monoclinic Sc2O3 (scandium(III) oxide) in C2/m, (100) surface, 16.9 Å film / PBE / EA 2.6 eV
CoPd3 in Pm-3m / SevenNet-0 (machine-learned potential) / E_f 0.0 eV per atom
tetragonal molybdenum iron aluminum carbide Mo3Fe3Al2C2 in P-4m2, neutral antisite Mo on the Fe sublattice (10-fold site), 30-atom cell / r2SCAN / density of states N(E) averaged over approximately E_F ± 0.4 eV 0.666 states/eV per atom / near-E_F spin polarization -25.72 % / total spin moment per cell 18.09 Bohr magnetons / maximum spin magnetic moment on a single atom 2.312 Bohr magnetons
Mn2ZrSnO6 in R3 / rigid-ion Morse (force field) (remark: not the ground state) / polycrystalline transverse sound velocity 3.989 km s⁻¹ / θ_D from elastic constants 576.2 K
orthorhombic VOCl (vanadium(III) oxide chloride) in Pmmn, nanosheet, 1 layer / rev-vdW-DF2 / E_f -1.9 eV per atom
(110)-oriented NaCl-type tin(II) selenide surface, 6.3 Å film / rev-vdW-DF2 / specific surface energy 0.6 J m-2
(100)-oriented α-cristobalite silicon dioxide surface, 7.6 Å film / r2SCAN / specific surface energy 0.7 J m-2; vs experiment: SiO2 (amorphous): mean surface energy = 0.26 J/m² (siloxane (Si-O-Si) surface)
WMoSe2Te2, nanosheet / PBEsol (remark: doubtful) / EA 4.2 eV
(110)-oriented Heusler NbRu2Al surface, 6.4 Å film / r2SCAN / density of states N(E) averaged over approximately E_F ± 0.2 eV 0.683 states/eV per atom
monoclinic SnGeSi14 in Cm / PBE (remark: doubtful: it includes the strain energy of another functional's geometry) / E_f 0.1 eV per atom
(100)-oriented orthorhombic Pb2SnSeTe2 surface in Imm2, 8.9 Å film / r2SCAN / ionization potential 4.5 eV
tetragonal SnSi2Ge3 in I-4m2 / SevenNet-0 (machine-learned potential) / Hill shear modulus 18.91 GPa / Hill Young's modulus E_H 51.13 GPa / elastic stiffness c11 83.46 GPa / elastic stiffness c12 42.28 GPa / elastic stiffness c13 45.53 GPa / elastic stiffness c33 84.03 GPa
(110)-oriented CsCl-type LiAg surface in Pm-3m, 11.1 Å film / PW91 / vacuum work function 3.5 eV
GeBiSbTe4 in R3m / r2SCAN+rVV10 (remark: doubtful: the gap is so narrow that the bands may be inverted) / hole eff. mass (directional harmonic avg.) 0.340 m₀
La3YO6 in Pm / LDA / mean atomic volume 15 Å^3/atom
cubic tin silicide SnSi7 in P-43m, Ga atom occupying a Si lattice site (next to 4 Si), 1 in 28 / r2SCAN (remark: doubtful) / ΔE_sub 0.3 eV
face-centered cubic elemental silver, substitutional Pt atom, 1 in 27 / PBEsol / lattice parameter a 4.045 angstrom / average distance from the impurity site to the 12 nearest atoms 2.848 angstrom / ΔV/V (per-atom volumes) -0.603 %
hexagonal hafnium zirconium nitride Hf5ZrN6 in P-6m2 / PBEsol / E_f -1.9 eV per atom
(100)-oriented orthorhombic SiGe surface in Ama2, 9.8 Å film, hydrogen-capped / r2SCAN / ionization potential 4.6 eV
FeTa2O6 in P42/mnm, (100) surface, 4.8 Å film / PBEsol / total magnetic moment per atom 0.4 Bohr magnetons per atom
hP12-WB2 in P63/mmc, neutral W vacancy, 48-atom cell / rev-vdW-DF2 / density of states N(E) averaged over approximately E_F ± 0.4 eV 0.268 states/eV per atom
orthorhombic Si2GeO6 in C222 / HSE06@PBE / calculated band gap E_g 6.6 eV
zinc-blende InSb in F-43m, (110) surface, 9.2 Å film / HSE06 / ionization potential 4.9 eV; vs experiment: ionisation energy = 4.77 eV (single crystal, (110) face, 300 K, p-type, 5e14 cm-3, photoelectric emission)
rhombohedral tin silicide SnSi9 in R3m, Sb atom occupying a Sn lattice site, 1 in 4 / r2SCAN / ΔE_sub 0.4 eV